Computed values

* θ-Al2O3 (C2/m), N on O's site next to a vacancy of Al, charge +3, spin 1/2, on the Al site with 4 O at a mean 1.77 Å and the O site with 3 Al at a mean 1.83 Å, about Cs symmetry, nucleus: O with 3 Al at 1.76 to 1.86 Å, 2.99 Å from the atom with the most spin, mean of 2 alike: DD-PBE0 on HSE06 geometries isotropic ¹⁷O hyperfine constant A_iso -3.69 MHz, anisotropic ¹⁷O hyperfine coupling constant b (A∥ = a + 2b) -1.23 MHz, eQV_zz/h at the ¹⁷O nucleus 3.65 MHz, net unpaired spin inside the atomic Voronoi polyhedron 0.005 electrons
* m-ZrO2, Sc at the Zr position, charge 0, spin 1/2, about C1 symmetry, nucleus: O with 2 Zr at 2.02 to 2.13 Å and 1 Sc at 2.06 Å, 2.79 Å from the atom with the most spin: DD-PBE0 on HSE06 geometries (remark: a lower, rearranged state exists) isotropic ¹⁷O hyperfine constant A_iso -4.82 MHz, anisotropic ¹⁷O hyperfine coupling constant b (A∥ = a + 2b) -5.37 MHz, eQV_zz/h at the ¹⁷O nucleus 0.63 MHz, net unpaired spin inside the atomic Voronoi polyhedron 0.030 electrons
* monoclinic HfO2 (P21/c, No. 14), Ir at the Hf position, charge 0, spin 1/2, about C1 symmetry, nucleus: O with 1 Ir at 2.09 Å and 3 Hf at 2.17 to 2.29 Å, 2.09 Å from the atom with the most spin: DD-PBE0 on HSE06 geometries isotropic ¹⁷O hyperfine constant A_iso -12.2 MHz, anisotropic ¹⁷O hyperfine coupling constant b (A∥ = a + 2b) -7.16 MHz, eQV_zz/h at the ¹⁷O nucleus -4.17 MHz, net unpaired spin inside the atomic Voronoi polyhedron 0.040 electrons